## orthorhombic (Pca2_1) Hf0.5Zr0.5O2(111) ferroelectric capacitor with Ru(0001) electrodes at zero bias, 6 cation planes thick, ordered alloy, hcp Ru strained to fit the film, abrupt single-domain model, polarization counted from cubic fluorite, with Ta in place of all the outermost cations and 1/2 O added for each outermost cation at its top interface, polarized away from the top interface
r2SCAN+rVV10 results
remark: not checked against measurements
out-of-plane electric field in the film (negative when opposite to the polarization): 5.9 MV/cm

## gaseous InF3(C2H4), name: (ethylene)trifluoroindium
PBE0-D3(BJ)//ωB97X-D3(BJ) results
remark: not checked against measurements
first vertical ionization energy: 11.97 eV
first adiabatic ionization energy (cation relaxes to a rearranged structure): 10.02 eV
E(neutral) − E(anion) with both at the neutral equilibrium geometry: 0.51 eV
EA_adiab: 2.01 eV
first VDE of the corresponding monoanion: 3.30 eV